| Crystal | Space group | System | Method | Remark | E_surf [J m⁻²] |
|---|---|---|---|---|---|
| MgMnF₄ | C2/c, #15 | (001) facet, film thickness 3.6 Å | r²SCAN | - | 0.56 |
| Hf₂CuSi₄ | Cmcm, #63 | (001) facet, film thickness 9.1 Å | r²SCAN | doubtful: it includes the strain energy of another functional's geometry | 1.93 |
| YNi₄GaAl₂ | R-3m, #166 | (11-20) facet, film thickness 8.0 Å | HISS | doubtful: it includes the strain energy of another functional's geometry | 1.72 |
| CaLaZn | I4mm | (100) surface, 3.6 Å film | HSE | doubtful: it includes the strain energy of another functional's geometry | 0.83 |
| SrPtWO₆ | P312, #149 | (11-20) facet, film thickness 7.9 Å | GGA-PBEsol | doubtful: a missing or small moment may come from starting with too little spin, or none | 1.18 |
| SrAuP | P2₁3, #198 | (001) facet, film thickness 13.1 Å | r²SCAN | - | 0.79 |
| BaSr4O5 | C2/m | (010) surface, 5.5 Å film | HISS | doubtful: it includes the strain energy of another functional's geometry | 1.37 |
| ordered Cd₀.₅Hg₀.₅Te | I-42d, #122 | (110) facet, film thickness 9.2 Å | MACE-MPA-0 (machine-learned potential) | - | 0.12 |
| ZrV₂Ga₄ | I4/mmm, #139 | (101) facet, film thickness 8.0 Å | HSE12s | doubtful: it includes the strain energy of another functional's geometry | 1.66 |
| CaAs₂ | Pnma, #62 | (010) facet, film thickness 3.8 Å | GGA-PBEsol | - | 0.70 |
| TaMn₄Al₃ | P4/mmm, #123 | (110) facet, film thickness 4.2 Å | MACE-MPA-0 (machine-learned potential) | - | 1.74 |
| RbTlS | P3m1, #156 | (11-20) facet, film thickness 10.7 Å | BLYP | doubtful: it includes the strain energy of another functional's geometry | 0.13 |
| RuSbAs | P2₁/c, #14 | (010) facet, film thickness 6.4 Å | HSE | doubtful: it includes the strain energy of another functional's geometry | 1.28 |
| NiPtO₃ | R-3, #148 | (11-20) facet, film thickness 10.3 Å | GGA-PBEsol | not the ground state; doubtful | 1.46 |
| Ag3Cd2BiO6 | C2/m | (010) surface, 10.1 Å film | WC | - | 0.62 |
| Pt₂Ag | P-3m1, #164 | (0001) facet, film thickness 14.0 Å | HISS | doubtful: it includes the strain energy of another functional's geometry | 1.13 |
| MnRh₂Al₃ | P4/mmm, #123 | (110) facet, film thickness 8.3 Å | PET-OMat-S (machine-learned potential) | - | 1.70 |
| SrMg₂Bi₂ | C2/m, #12 | (100) facet, film thickness 9.8 Å | HSE | doubtful: it includes the strain energy of another functional's geometry | 0.69 |
| W₄Ir₅Zn | P4/mmm, #123 | (101) facet, film thickness 11.0 Å | GGA-PBEsol | - | 3.49 |
| ordered Sr₁.₅Ca₀.₅Zn | P4mm, #99 | (110) facet, film thickness 10.9 Å | r²SCAN+SOC | doubtful: it includes the strain energy of another functional's geometry | 0.50 |
| Cu3AsTe4 | Pmn21 | (110) surface, 10.9 Å film | PET-OMat-S (machine-learned potential) | - | 0.26 |
| ordered Cd₀.₇₅Zn₀.₂₅S₀.₇₅Te₀.₂₅ | P3m1, #156 | (11-20) facet, film thickness 6.2 Å | HISS | doubtful: it includes the strain energy of another functional's geometry | 0.28 |
| TaCo₈ | I4/mmm, #139 | (110) facet, film thickness 10.6 Å | EAM (force field) | - | 1.89 |
| TiNb₂Mn₃ | P4/mmm, #123 | (110) facet, film thickness 6.4 Å | AM05 | doubtful: it includes the strain energy of another functional's geometry | 3.01 |
| Y₂RhSn | P2₁/m, #11 | (100) facet, film thickness 17.4 Å | GGA-PBEsol | - | 1.10 |
| NiAuIn2 | P-3m1 | (11-20) surface, 6.2 Å film | AM05 | doubtful: it includes the strain energy of another functional's geometry | 1.06 |
| YNiZn₃ | P2₁/m, #11 | (010) facet, film thickness 6.0 Å | PET-OMat-S (machine-learned potential) | - | 1.11 |
| Li₃SmBi₂ | P-3m1, #164 | (11-20) facet, film thickness 4.7 Å | SevenNet-0 (machine-learned potential) | - | 0.53 |
| C14 HfFe2 | P63/mmc | (10-10) surface, 12.6 Å film | r²SCAN+rVV10 | doubtful: it includes the strain energy of another functional's geometry | 2.81 |
| Ta₃V₂Mo₃ | Immm, #71 | (010) facet, film thickness 9.0 Å | HSE | doubtful: it includes the strain energy of another functional's geometry | 2.89 |
| Cs₃Ag₂Cl₃Br₂ | I4/mmm, #139 | (100) facet, film thickness 10.2 Å | PET-OMAD-S (machine-learned potential) | - | 0.13 |
| In₃NAsSb | Cm, #8 | (010) facet, film thickness 6.1 Å | LDA | doubtful: it includes the strain energy of another functional's geometry | 0.67 |